Computed values

We ran BEEF-vdW on rescaled rev-vdW-DF2 geometries on near-surface C out-diffusion in Rh(110) (areal density 1.6 C atoms/nm², from the strongest binding site no more than 2.15 Å below the surface to the strongest one on it) and found that its overall activation barrier E_a (not ZPE-corrected) is 0.28 eV.